DFT (r2SCAN) gives the Co-Ni-Rh compound Co$_6$NiRh (space group P$\bar{6}$m2) a L* of 87, a CIELAB red-green coordinate a* of -2, a b* value of 1 and a chroma C* of 2.
DFT (r2SCAN) predicts that the Zr-Pd compound Zr$_5$Pd (space group Cmmm) has a L* of 80, a CIELAB red-green coordinate a* of 4, a b* value of 4 and a chroma C* of 5.
DFT (r2SCAN) gives TiAu4Al (space group C2/m) a L* of 78, a CIELAB red-green coordinate a* of 1, a b* value of 2 and a chroma C* of 2.
DFT (r2SCAN) gives Pd4BBi (space group C2/c) a L* of 80, a CIELAB red-green coordinate a* of -1, a b* value of 6 and a chroma C* of 6.
DFT (r2SCAN) gives Mg3Rh4As (space group I4/mmm) a L* of 79, a CIELAB red-green coordinate a* of 0.00, a b* value of 2 and a chroma C* of 2.
DFT (r2SCAN) predicts that the V-W-Al compound VWAl (space group Cmcm) has a L* of 80, a CIELAB red-green coordinate a* of 0.00, a b* value of 2 and a chroma C* of 2.
DFT (r2SCAN) gives barium palladium tin phosphide (BaPd$_4$SnP$_2$) (space group P4/mmm) a L* of 78, a CIELAB red-green coordinate a* of -3, a b* value of 9 and a chroma C* of 9.
DFT (r2SCAN) predicts that the Sc-Rh-Al compound Sc$_3$RhAl$_2$ (space group P4/mmm) has a L* of 80, a CIELAB red-green coordinate a* of -3, a b* value of 7 and a chroma C* of 8.
r2SCAN+rVV10 predicts that C$_2$Cl$_5$La$_4$ (space group Immm) has a L* of 60, a CIELAB red-green coordinate a* of -4, a b* value of -1 and a chroma C* of 4.
DFT (r2SCAN) gives zirconium oxide (Zr$_2$O) (space group Pnnm) a L* of 73, a CIELAB red-green coordinate a* of 1, a b* value of 2 and a chroma C* of 2.
DFT (r2SCAN) predicts that europium copper phosphide (EuCu$_6$P$_2$) (space group P4/mmm) has a L* of 75, a CIELAB red-green coordinate a* of -1, a b* value of 11 and a chroma C* of 11.
DFT (r2SCAN) predicts that SrCaPt2Zn (space group Imm2) has a L* of 71, a CIELAB red-green coordinate a* of -2, a b* value of 2 and a chroma C* of 3.